Calculated properties

vdW-DF2 run on LuPtSn(10-10) slab in P-62m, No. 189, thickness t = 6.4 Å (remark: doubtful: it includes the strain energy of another functional's geometry) finished: surface energy = 0.84 J/m²
hybrid DFT (HSE06) run on ZrPd2Si2(010) slab in Cmc2_1, No. 36, thickness t = 5.6 Å (remark: doubtful: it includes the strain energy of another functional's geometry) finished: surface energy = 1.91 J/m²
BEEF-vdW run on La2AgCu(100) slab in Pmn2_1, No. 31, thickness t = 4.7 Å (remark: doubtful: it includes the strain energy of another functional's geometry) finished: surface energy = 0.87 J/m²
hybrid DFT (HSE06) run on Cs2PbSn2Te4(010) slab in C2/m, No. 12, thickness t = 6.6 Å finished: surface energy = 0.25 J/m²
hybrid DFT (HSE06) run on Hf3Si2(100) slab in P4/mbm, No. 127, thickness t = 14.0 Å (remark: doubtful: it includes the strain energy of another functional's geometry) finished: surface energy = 2.50 J/m²
DFT (r2SCAN) run on Cd2Zn3S2Se3(11-20) slab in R3m, No. 160, thickness t = 4.0 Å finished: surface energy = 0.32 J/m²
DFT (PBEsol) run on KLiZnTe2(110) slab in C2/m, No. 12, thickness t = 8.3 Å finished: surface energy = 0.42 J/m²
MACE-MPA-0 (machine-learned potential) run on CsCl-type LiTl(110) slab, thickness t = 16.9 Å finished: surface energy = 0.45 J/m²
DFT (r2SCAN) run on C40 TiSi2(0001) slab in P6_222, No. 180, thickness t = 10.9 Å finished: surface energy = 1.88 J/m²
DFT (PBEsol) run on UMn4P2(001) slab in P4_2/mnm, No. 136, thickness t = 3.6 Å (remark: doubtful) finished: surface energy = 2.69 J/m²
PET-OMAD-S (machine-learned potential) run on Ga4AlSb5(100) slab in I-4, No. 82, thickness t = 9.7 Å finished: surface energy = 0.68 J/m²
PET-OMat-S (machine-learned potential) run on BaTlSb in P63mc, (10-10) surface, 12.6 Å film finished: surface energy = 0.55 J/m²
DFT (PBEsol) run on RaAg2SnS4(010) slab in I222, No. 23, thickness t = 10.8 Å finished: surface energy = 0.28 J/m²
N12 run on TlGeSbBr6(11-20) slab in P312, No. 149, thickness t = 10.7 Å (remark: doubtful: it includes the strain energy of another functional's geometry) finished: surface energy = 0.05 J/m²
PET-OMAD-S (machine-learned potential) run on AuAlS2 in P2/c, (110) surface, 9.4 Å film finished: surface energy = 0.68 J/m²
DFT (PBEsol) run on KCaAs(100) slab in P4/nmm, No. 129, thickness t = 10.1 Å finished: surface energy = 0.49 J/m²